Relaxed structures from a DFT study of Si on Al's site near the interface of Al2O3 on Si(001)

They can include metastable forms and reference structures, such as a clean host or a free molecule. Learned potentials proposed many of the starting structures, and made any amorphous part.

A periodic cell (Al53H4O93Si105, charge +1), relaxed in HSE06:
255
Lattice="10.8885 0 0 0 10.8885 0 0.0498 0.3116 31.9149" pbc="T T T"
O 1.504 4.406 0.136
O 3.998 7.122 0.081
Si 8.371 2.564 0.479
Si 0.222 5.367 0.522
Si 5.07 5.941 0.524
Si 5.995 10.441 0.477
Si 2.559 3.234 0.628
Si 7.722 8.783 0.642
Si 10.716 0.437 0.673
Si 2.999 8.261 0.692
Si 6.862 1.361 1.805
Si 9.543 4.182 1.814
Si 1.34 7.018 1.821
Si 6.772 6.997 1.823
Si 1.433 1.604 1.914
Si 4.27 9.717 1.948
Si 9.477 9.727 1.88
Si 4.082 4.357 1.971
Si 5.518 2.876 3.126
Si 8.187 5.607 3.126
Si 2.824 0.203 3.205
Si 0.017 8.37 3.188
Si 8.191 0.173 3.33
Si 10.879 2.89 3.278
Si 2.697 5.697 3.291
Si 5.505 8.303 3.335
Si 6.854 4.244 4.527
Si 9.541 6.976 4.537
Si 1.415 9.723 4.544
Si 4.157 1.571 4.571
Si 1.366 4.28 4.611
Si 9.559 1.54 4.656
Si 4.09 6.992 4.657
Si 6.857 9.672 4.673
Si 0.064 0.17 5.948
Si 2.764 2.909 5.933
Si 5.487 5.594 5.925
Si 5.483 0.191 5.968
Si 8.193 2.924 5.963
Si 0.012 5.642 5.951
Si 8.228 8.31 5.981
Si 2.743 8.375 5.967
Si 1.414 1.536 7.312
Si 6.85 1.548 7.332
Si 4.129 4.256 7.298
Si 9.56 4.275 7.326
Si 1.393 6.995 7.319
Si 6.843 6.951 7.316
Si 4.113 9.716 7.328
Si 9.6 9.695 7.31
Si 2.756 0.174 8.691
Si 8.238 0.173 8.667
Si 0.039 2.894 8.67
Si 5.478 2.913 8.674
Si 2.779 5.622 8.658
Si 8.209 5.62 8.695
Si 5.486 8.336 8.668
Si 0.053 8.356 8.687
Si 4.128 1.539 10.019
Si 1.413 4.258 10.014
Si 6.852 4.254 10.047
Si 4.141 6.967 10.047
Si 9.573 7.008 10.033
Si 6.875 9.693 10.02
Si 9.579 1.53 10.067
Si 1.4 9.702 10.071
Si 5.532 0.204 11.347
Si 2.756 2.874 11.372
Si 8.185 2.882 11.419
Si 0.056 5.641 11.351
Si 5.543 5.637 11.422
Si 2.769 8.32 11.402
Si 8.22 8.345 11.421
Si 0.04 0.165 11.456
Si 4.174 4.202 12.68
Si 9.554 4.313 12.688
Si 4.196 9.711 12.658
Si 1.419 1.539 12.797
Si 6.842 1.509 12.82
Si 1.395 6.955 12.767
Si 6.915 6.986 12.838
Si 9.537 9.702 12.834
Si 10.858 2.963 14.038
Si 2.837 5.542 13.997
Si 5.541 8.442 14.087
Si 2.873 11.013 14.055
Si 5.466 2.89 14.155
Si 8.292 5.593 14.21
Si 10.894 8.296 14.152
Si 8.168 0.17 14.253
Si 4.173 6.987 15.254
Si 1.457 4.206 15.351
Si 1.462 9.679 15.358
Si 9.523 1.672 15.5
Si 6.855 4.217 15.527
Si 4.124 1.498 15.551
Si 9.619 6.957 15.673
Si 6.797 9.698 15.695
Si 0.487 0.617 16.393
Si 2.169 2.297 16.554
Si 5.724 5.931 16.638
Si 2.688 8.135 16.615
Si 0.533 5.809 16.755
Si 7.991 2.743 17.026
Si 8.005 8.123 17.02
Si 5.635 0.449 17.065
O 1.587 7.018 17.165
O 6.876 6.939 17.293
O 7.015 1.388 17.498
H 0.184 0.358 17.833
H 4.938 5.391 17.764
O 3.598 8.711 17.807
O 2.155 2.362 18.226
O 0.447 5.043 18.211
O 8.554 8.772 18.394
O 8.32 3.338 18.472
O 5.239 0.391 18.705
Al 1.65 0.86 19.298
Al 1.079 3.618 19.257
O 1.503 10.043 19.317
Al 7.077 0.899 19.376
Al 3.745 8.261 19.458
O 8.831 0.616 19.64
O 2.516 4.667 19.593
O 5.445 7.597 19.637
Al 1.174 6.05 19.726
O 0.4 2.038 19.79
O 5.447 4.688 19.821
O 7.949 5.601 19.87
Al 8.681 9.648 19.931
Al 6.285 6.141 20.043
O 2.258 7.475 20.011
Al 7.677 3.76 20.133
O 10.702 7.213 20.099
O 6.633 2.281 20.323
O 6.934 10.18 20.289
Al 4.504 0.21 20.377
Al 0.869 8.78 20.36
O 2.964 1.056 20.495
Al 3.929 4.422 20.553
O 0.306 4.68 20.583
Al 9.879 1.563 20.704
Al 9.126 6.654 20.693
O 4.32 9.411 20.681
Al 6.054 8.741 20.94
O 10.189 9.645 20.853
O 8.085 8.121 21.078
O 9.101 3.116 21.19
O 4.21 3.049 21.612
O 6.151 6.562 21.806
O 5.248 0.729 21.923
Al 5.892 2.483 22.044
O 3.415 5.481 21.997
Al 2.967 1.868 22.075
O 6.963 4.025 22.081
Al 10.402 4.471 22.113
O 1.393 9.159 22.13
O 10.61 0.906 22.195
O 9.086 5.722 22.236
O 1.632 3.072 22.358
Al 10.69 9.983 22.576
Al 4.688 6.408 22.743
O 6.256 9.133 22.724
Al 8.195 8.452 22.883
O 7.346 1.683 22.988
Al 8.352 3.111 23.002
Al 2.183 4.638 22.956
Al 6.674 10.932 22.962
O 0.708 5.566 23.064
Al 7.227 5.555 23.098
O 4.011 7.917 23.242
O 9.983 8.284 23.191
O 8.382 10.219 23.331
O 2.28 0.887 23.354
Al 0.568 1.96 23.424
O 10.123 3.214 23.428
Al 2.407 8.619 23.403
Al 10.849 6.934 23.945
O 5.083 2.615 24.034
O 5.486 5.487 23.978
O 7.643 7.147 23.956
O 7.977 4.353 24.329
Al 4.968 9.122 24.253
O 0.038 10.604 24.412
O 2.943 4.125 24.452
O 5.675 10.767 24.497
O 1.437 7.72 24.575
Al 4.712 4.161 24.752
O 3.077 9.583 24.768
Al 9.218 10.414 24.896
Al 1.999 0.345 25.035
Al 4.974 1.31 25.168
O 1.124 2.089 25.233
O 10.174 6.22 25.399
Al 8.83 5.088 25.641
Al 7.392 7.673 25.622
O 5.704 8.275 25.645
O 8.557 9.01 25.769
Al 2.057 3.448 25.898
O 3.474 0.928 26.032
Al 2.022 8.398 26.141
O 8.537 0.582 26.182
O 1.782 5.172 26.402
O 5.803 2.069 26.539
O 4.497 4.439 26.499
O 7.687 6.149 26.496
O 1.605 10.283 26.665
O 9.876 4.219 26.781
O 3.468 7.48 26.811
Al 0.234 5.858 26.947
Al 7.312 1.437 27.108
Al 3.355 5.727 27.089
O 0.785 7.635 27.22
Al 5.16 8.143 27.393
Al 8.201 9.802 27.372
O 2.647 3.046 27.568
Al 4.559 2.889 27.718
Al 3.273 11.022 27.695
O 7.152 8.387 27.775
Al 0.392 10.917 27.878
Al 9.655 3.014 28.001
O 9.921 9.784 27.986
O 7.936 2.703 28.1
O 4.51 9.693 28.093
Al 7.563 6.666 28.218
O 7.041 10.957 28.19
O 5.597 6.634 28.331
O 10.615 1.565 28.395
O 9.433 6.954 28.543
Al 10.625 8.207 28.518
O 4.38 1.259 28.567
O 0.511 5.226 28.633
O 3.275 5.295 28.848
Al 1.902 4.113 28.929
O 5.557 3.772 28.956
O 1.88 10.795 28.985
Al 5.509 10.875 29.105
O 7.924 5.289 29.291
Al 4.957 5.399 29.422
Al 7.273 3.675 29.491
Al 9.813 5.434 29.606
O 9.784 3.575 29.67
O 0.537 8.781 29.931
O 1.51 2.925 30.091
Al 10.864 2.219 30.195
Si 1.419 10.019 30.373
O 5.695 10.865 30.802
O 0.48 0.353 31.029
O 5.497 5.581 31.028
O 7.518 3.121 31.096
O 10.338 6.088 31.121
H 8.195 8.728 31.17
O 2.576 9.572 31.361
H 3.443 2.952 31.474
O 9.812 1.946 31.8

A periodic cell (Al53H4O93Si105, charge +1), relaxed in HSE06:
255
Lattice="10.8885 0 0 0 10.8885 0 0.0498 0.3116 31.9149" pbc="T T T"
O 9.935 1.753 0.027
O 1.084 3.902 0.1
O 4.005 7.054 0.076
Si 5.079 5.89 0.509
Si 5.96 10.416 0.485
Si 8.383 2.545 0.558
Si 0.077 5.293 0.625
Si 3.006 8.214 0.629
Si 7.679 8.749 0.67
Si 10.699 0.363 0.757
Si 2.465 3.061 0.833
Si 6.837 1.31 1.833
Si 1.354 6.944 1.795
Si 6.733 6.96 1.859
Si 9.45 4.15 1.965
Si 4.028 4.346 1.968
Si 4.228 9.665 1.954
Si 9.391 9.71 1.952
Si 1.357 1.468 2.112
Si 5.455 2.82 3.13
Si 8.102 5.59 3.219
Si 10.859 8.294 3.17
Si 2.811 0.092 3.301
Si 2.655 5.653 3.329
Si 8.119 0.131 3.404
Si 10.82 2.845 3.386
Si 5.45 8.26 3.36
Si 4.124 1.518 4.615
Si 6.767 4.194 4.569
Si 9.505 6.943 4.579
Si 1.358 9.625 4.582
Si 9.488 1.488 4.731
Si 1.328 4.242 4.668
Si 4.047 6.952 4.694
Si 6.788 9.626 4.722
Si 0.018 0.107 5.979
Si 5.437 0.148 6.024
Si 2.729 2.862 5.972
Si 8.121 2.884 6.01
Si 5.428 5.551 5.971
Si 10.857 5.607 5.996
Si 2.692 8.313 6.016
Si 8.185 8.277 6.015
Si 1.369 1.484 7.336
Si 4.08 4.213 7.343
Si 6.801 6.91 7.345
Si 6.8 1.506 7.385
Si 9.506 4.236 7.355
Si 1.347 6.947 7.371
Si 4.058 9.673 7.365
Si 9.552 9.654 7.352
Si 2.71 0.135 8.724
Si 8.198 0.137 8.707
Si 5.432 2.877 8.716
Si 10.881 2.851 8.688
Si 2.734 5.577 8.701
Si 8.166 5.585 8.727
Si 5.444 8.297 8.695
Si 10.897 8.318 8.725
Si 4.081 1.501 10.05
Si 1.363 4.215 10.04
Si 6.832 9.656 10.048
Si 9.541 1.495 10.097
Si 6.811 4.22 10.078
Si 4.102 6.93 10.075
Si 9.528 6.973 10.063
Si 1.356 9.668 10.104
Si 5.493 0.171 11.369
Si 2.711 2.84 11.395
Si 8.149 2.851 11.443
Si 5.507 5.608 11.449
Si 10.903 5.607 11.374
Si 2.732 8.287 11.424
Si 8.181 8.315 11.447
Si 10.891 0.134 11.486
Si 4.134 4.17 12.693
Si 9.515 4.284 12.709
Si 4.159 9.678 12.675
Si 1.382 1.51 12.82
Si 6.807 1.477 12.837
Si 1.357 6.925 12.785
Si 6.88 6.959 12.861
Si 9.498 9.673 12.857
Si 2.803 5.516 14.008
Si 10.824 2.939 14.055
Si 5.509 8.419 14.104
Si 2.841 10.986 14.066
Si 5.43 2.862 14.162
Si 8.259 5.57 14.229
Si 10.861 8.27 14.171
Si 8.135 0.145 14.271
Si 4.137 6.963 15.261
Si 1.424 4.187 15.358
Si 1.426 9.665 15.369
Si 9.489 1.653 15.511
Si 6.813 4.196 15.527
Si 4.095 1.468 15.554
Si 9.589 6.932 15.69
Si 6.761 9.679 15.709
Si 0.453 0.603 16.405
Si 2.148 2.28 16.554
Si 5.685 5.905 16.646
Si 2.666 8.13 16.618
Si 0.515 5.798 16.766
Si 7.954 2.734 17.024
Si 7.97 8.102 17.025
Si 5.608 0.435 17.078
O 1.561 7.016 17.154
O 6.844 6.913 17.279
O 6.982 1.383 17.489
H 0.145 0.326 17.836
H 4.904 5.359 17.771
O 3.598 8.704 17.79
O 2.185 2.357 18.214
O 0.457 5.032 18.213
O 8.52 8.764 18.386
O 8.282 3.356 18.451
O 5.223 0.379 18.711
Al 1.648 0.858 19.29
Al 1.103 3.622 19.255
O 1.515 10.04 19.284
Al 7.058 0.904 19.387
Al 3.75 8.275 19.452
O 8.814 0.619 19.595
O 2.543 4.669 19.59
O 5.449 7.617 19.616
O 0.387 2.049 19.718
Al 1.193 6.048 19.742
O 5.464 4.699 19.826
O 7.948 5.625 19.848
Al 8.67 9.651 19.922
Al 6.289 6.164 20.041
O 2.269 7.478 19.995
Al 7.647 3.786 20.125
O 10.715 7.205 20.08
O 6.608 2.298 20.31
Al 0.876 8.783 20.346
O 6.929 10.188 20.304
Al 4.497 0.217 20.396
O 2.959 1.069 20.474
Al 9.856 1.604 20.636
Al 3.947 4.429 20.573
O 0.336 4.674 20.584
Al 9.137 6.658 20.681
O 4.314 9.416 20.683
O 10.191 9.635 20.808
Al 6.051 8.736 20.956
O 9.087 3.143 21.137
O 8.093 8.127 21.067
O 4.196 3.047 21.634
O 6.152 6.606 21.792
O 5.25 0.743 21.927
Al 2.916 1.877 22.05
O 3.45 5.495 22.006
O 10.611 0.928 22.075
Al 5.9 2.503 22.061
O 6.97 4.058 22.066
Al 10.444 4.486 22.124
O 1.401 9.186 22.1
O 9.105 5.721 22.213
O 1.626 3.087 22.384
Al 10.685 10.025 22.526
O 6.248 9.148 22.724
Al 4.696 6.468 22.75
O 7.403 1.675 22.908
Al 8.232 8.451 22.869
Al 6.698 10.939 22.92
Al 8.368 3.128 22.958
Al 2.212 4.643 22.968
O 0.756 5.605 23.042
Al 7.262 5.581 23.094
O 4.02 7.97 23.247
O 10.018 8.295 23.16
O 2.23 0.834 23.273
O 8.373 10.21 23.289
Al 0.515 1.878 23.423
O 10.122 3.206 23.392
Al 2.454 8.755 23.392
Al 0.052 6.997 23.924
O 7.686 7.16 23.946
O 5.329 2.734 23.987
O 5.525 5.577 23.994
O 8.019 4.366 24.315
Al 5.007 9.178 24.264
O 10.828 10.726 24.277
O 3.016 4.188 24.463
O 5.74 10.827 24.491
O 1.501 7.828 24.564
Al 4.791 4.211 24.706
O 3.203 9.718 24.743
Al 9.197 10.435 24.853
Al 2.136 0.433 25.034
Al 5.111 1.422 25.103
O 1.096 2.079 25.168
O 10.31 6.167 25.345
Al 8.917 5.091 25.61
Al 7.435 7.696 25.62
O 5.751 8.308 25.636
O 3.466 1.554 25.653
O 8.635 9.003 25.74
Al 2.369 3.108 25.807
O 8.52 0.533 26.194
Al 2.074 8.487 26.157
O 4.558 4.34 26.486
O 7.774 6.146 26.452
O 1.526 10.255 26.49
O 5.898 1.997 26.605
O 1.897 4.902 26.677
O 3.516 7.453 26.737
O 9.908 4.334 26.895
Al 0.317 5.806 26.904
Al 3.51 5.729 27.039
Al 7.409 1.397 27.21
O 0.829 7.588 27.162
Al 5.234 8.15 27.411
Al 8.229 9.801 27.353
Al 4.741 2.847 27.701
O 2.776 2.867 27.673
O 7.235 8.345 27.695
Al 0.418 10.938 27.681
O 10.923 1.694 27.86
Al 9.84 2.995 28.025
O 9.958 9.811 27.983
O 8.114 2.645 28.19
Al 7.619 6.649 28.163
O 5.685 6.555 28.25
O 7.056 10.932 28.26
Al 10.662 8.22 28.422
O 4.683 9.451 28.364
Al 1.941 4.282 28.601
O 9.427 7.025 28.589
O 0.554 5.365 28.708
O 4.351 1.36 28.814
O 3.399 5.274 28.805
Al 2.605 1.589 28.938
O 5.689 3.751 28.946
Al 5.432 10.784 29.113
O 1.719 10.934 29.111
O 7.983 5.276 29.278
Al 5.071 5.375 29.389
Al 7.387 3.646 29.499
Al 9.816 5.534 29.57
O 9.96 3.651 29.711
O 1.686 2.862 29.841
O 0.617 8.658 29.855
Si 1.372 9.924 30.4
Al 0.241 3.075 30.84
O 5.665 10.914 30.844
O 5.534 5.527 31.03
O 7.637 3.135 31.125
O 10.271 6.002 31.192
H 8.19 8.678 31.219
O 2.641 9.479 31.27
O 0.47 10.927 31.307
H 3.245 2.742 31.622

A periodic cell (Al53H4O93Si105, charge -1), relaxed in HSE06:
255
Lattice="10.8885 0 0 0 10.8885 0 0.0498 0.3116 31.9149" pbc="T T T"
O 1.413 4.246 0.125
O 9.957 2.432 0.227
O 4.093 6.966 0.198
Si 0.121 10.725 0.236
Si 6.034 10.435 0.491
Si 8.394 2.771 0.576
Si 0.179 5.287 0.564
Si 5.163 5.793 0.57
Si 3.1 8.165 0.641
Si 2.517 3.14 0.702
Si 7.729 8.727 0.663
Si 1.3 1.403 1.745
Si 6.928 1.367 1.786
Si 1.381 6.965 1.775
Si 9.546 9.676 1.806
Si 6.796 6.948 1.871
Si 4.279 9.689 1.926
Si 4.096 4.258 1.994
Si 9.487 4.295 1.991
Si 2.793 0.175 3.14
Si 5.543 2.8 3.145
Si 10.872 2.807 3.204
Si 0.03 8.307 3.156
Si 8.255 0.132 3.265
Si 2.711 5.642 3.275
Si 8.185 5.681 3.288
Si 5.496 8.272 3.327
Si 4.143 1.513 4.549
Si 1.423 9.679 4.509
Si 9.572 1.5 4.636
Si 1.366 4.195 4.563
Si 6.84 4.216 4.555
Si 4.091 6.952 4.65
Si 9.579 7.005 4.616
Si 6.89 9.65 4.626
Si 0.076 0.132 5.926
Si 5.493 0.147 5.935
Si 2.774 2.872 5.918
Si 0.036 5.582 5.937
Si 5.479 5.565 5.94
Si 8.201 2.883 5.952
Si 2.741 8.34 5.951
Si 8.238 8.33 6.008
Si 1.42 1.503 7.296
Si 6.846 1.516 7.315
Si 4.121 4.226 7.301
Si 9.565 4.239 7.316
Si 6.849 6.933 7.31
Si 1.4 6.955 7.307
Si 4.124 9.68 7.308
Si 9.609 9.699 7.328
Si 2.767 0.145 8.673
Si 8.237 0.166 8.674
Si 0.044 2.863 8.66
Si 5.481 2.886 8.664
Si 2.78 5.597 8.661
Si 8.216 5.596 8.682
Si 0.057 8.325 8.675
Si 5.49 8.311 8.664
Si 4.128 1.515 10.01
Si 1.408 4.235 10.008
Si 6.853 4.234 10.036
Si 4.143 6.946 10.044
Si 9.573 6.987 10.025
Si 6.875 9.675 10.015
Si 9.578 1.519 10.069
Si 1.405 9.677 10.057
Si 5.531 0.186 11.342
Si 0.054 5.623 11.346
Si 0.042 0.143 11.445
Si 2.755 2.855 11.362
Si 8.185 2.873 11.417
Si 5.546 5.618 11.416
Si 2.772 8.303 11.398
Si 8.221 8.329 11.414
Si 4.169 4.187 12.671
Si 9.55 4.304 12.687
Si 4.194 9.697 12.656
Si 1.414 1.525 12.787
Si 6.838 1.497 12.814
Si 1.392 6.942 12.761
Si 6.914 6.975 12.831
Si 9.534 9.689 12.828
Si 10.853 2.95 14.033
Si 2.834 5.53 13.991
Si 2.869 11.006 14.047
Si 5.458 2.878 14.147
Si 10.892 8.285 14.148
Si 5.542 8.431 14.084
Si 8.164 0.162 14.248
Si 8.29 5.588 14.207
Si 4.168 6.978 15.249
Si 1.447 4.2 15.343
Si 1.456 9.68 15.351
Si 4.11 1.493 15.547
Si 9.512 1.669 15.499
Si 6.844 4.213 15.511
Si 9.613 6.956 15.671
Si 6.787 9.7 15.694
Si 0.476 0.614 16.39
Si 2.157 2.297 16.555
Si 5.718 5.923 16.634
Si 2.688 8.14 16.606
Si 0.53 5.81 16.748
Si 7.967 2.747 17.02
Si 7.997 8.127 17.017
Si 5.616 0.452 17.071
O 1.583 7.023 17.133
O 6.867 6.942 17.264
O 6.993 1.394 17.487
H 0.167 0.337 17.823
H 4.948 5.367 17.762
O 3.595 8.712 17.799
O 2.151 2.375 18.22
O 0.455 5.053 18.201
O 8.543 8.777 18.386
O 8.281 3.369 18.451
O 5.21 0.404 18.699
Al 1.636 0.872 19.303
Al 1.065 3.635 19.269
O 1.495 10.055 19.308
Al 7.053 0.915 19.387
Al 3.735 8.283 19.462
O 8.807 0.629 19.612
O 2.498 4.676 19.626
O 5.433 7.622 19.637
Al 1.158 6.066 19.746
O 0.375 2.052 19.757
O 5.406 4.72 19.827
O 7.913 5.632 19.858
Al 8.661 9.658 19.932
O 2.244 7.491 19.996
Al 7.639 3.786 20.132
Al 6.253 6.163 20.079
O 10.686 7.229 20.09
O 6.585 2.308 20.303
O 6.913 10.189 20.267
Al 4.493 0.24 20.398
Al 0.857 8.8 20.374
O 2.95 1.086 20.484
Al 3.91 4.444 20.601
O 0.263 4.701 20.563
Al 9.842 1.596 20.676
Al 9.106 6.671 20.692
O 4.302 9.438 20.677
O 10.175 9.661 20.836
Al 6.038 8.761 20.961
O 9.059 3.134 21.139
O 8.069 8.141 21.08
O 4.179 3.056 21.646
O 6.119 6.602 21.824
O 5.25 0.746 21.93
O 3.422 5.516 22.025
O 10.566 0.939 22.146
Al 2.893 1.897 22.066
Al 5.879 2.505 22.079
O 6.94 4.061 22.06
Al 10.421 4.53 22.131
O 1.381 9.185 22.128
O 9.068 5.732 22.215
O 1.598 3.129 22.345
Al 10.664 10.021 22.572
O 6.244 9.164 22.728
Al 4.667 6.473 22.792
O 7.387 1.685 22.914
Al 8.192 8.457 22.903
Al 8.35 3.14 22.955
Al 2.186 4.665 22.99
O 0.735 5.639 23.036
Al 6.683 10.95 22.976
Al 7.217 5.579 23.117
O 9.985 8.285 23.166
O 2.178 0.89 23.296
O 3.989 7.983 23.27
O 8.37 10.217 23.337
Al 0.518 1.958 23.418
O 10.105 3.254 23.379
Al 2.416 8.761 23.444
O 5.276 2.704 24.009
O 5.481 5.545 24.015
Al 10.911 7.007 23.964
O 7.639 7.158 23.968
O 7.983 4.36 24.302
Al 4.95 9.189 24.307
O 10.868 10.634 24.34
O 2.975 4.148 24.451
O 5.686 10.831 24.507
O 1.469 7.829 24.611
Al 4.734 4.182 24.742
O 3.158 9.757 24.744
Al 9.213 10.397 24.91
Al 1.994 0.421 25.078
Al 4.988 1.399 25.13
O 1.01 2.112 25.174
O 10.266 6.165 25.355
Al 8.88 5.08 25.602
O 5.698 8.289 25.648
O 3.35 1.551 25.696
Al 7.39 7.678 25.666
O 8.611 8.967 25.762
Al 2.29 3.131 25.873
O 8.483 0.504 26.195
Al 2.005 8.443 26.249
O 7.719 6.1 26.448
O 4.468 4.286 26.514
O 5.788 1.93 26.625
O 1.852 4.883 26.607
O 1.487 10.209 26.591
O 9.886 4.262 26.807
O 3.463 7.403 26.776
Al 0.284 5.735 26.922
Al 3.413 5.67 27.105
Al 7.316 1.328 27.184
O 0.783 7.521 27.212
Al 5.177 8.091 27.434
Al 8.207 9.747 27.396
O 7.203 8.279 27.68
Al 4.658 2.792 27.755
O 2.692 2.852 27.784
O 10.868 1.601 27.85
Al 9.76 2.902 27.894
Al 0.407 10.841 27.879
O 9.913 9.719 28.035
O 8.018 2.612 28.093
Al 7.585 6.584 28.175
O 7.007 10.87 28.248
O 5.632 6.502 28.263
O 4.655 9.412 28.365
Al 10.625 8.134 28.503
O 9.396 6.927 28.583
O 0.511 5.277 28.698
Al 1.875 4.196 28.849
O 4.29 1.305 28.855
O 3.34 5.22 28.873
O 5.644 3.699 28.953
Al 2.546 1.538 29.059
Al 5.392 10.736 29.144
O 7.928 5.223 29.267
O 1.693 10.872 29.274
Al 5.044 5.319 29.429
Al 7.371 3.583 29.489
O 9.839 3.537 29.552
Al 9.777 5.412 29.59
O 1.541 2.762 29.948
O 0.605 8.606 29.901
Al 10.738 2.455 30.592
Si 1.414 9.785 30.595
O 10.434 0.747 30.735
O 5.705 10.893 30.846
O 5.56 5.489 31.044
O 7.563 3.181 31.143
O 2.836 9.246 31.134
O 10.272 5.949 31.163
H 8.155 8.63 31.192
H 3.406 2.941 31.494
